Calculated properties

monoclinic HfO₂ (P2₁/c), S–S complex (S_O–S_O), charge -1, spin 1/2, on the O site with 3 Hf at a mean 2.08 Å and the O site with 3 Hf at a mean 2.08 Å, about C1 symmetry, nucleus: S with 4 Hf at 2.43 to 2.89 Å and 4 O at 2.65 to 2.74 Å, part of the defect, 2.45 Å from the atom with the most spin / PBEsol on HSE06 geometries (remark: the sign means little, as η is near 1) / quadrupole coupling constant (QCC) eQV_zz/h for sulfur-33 7.49 MHz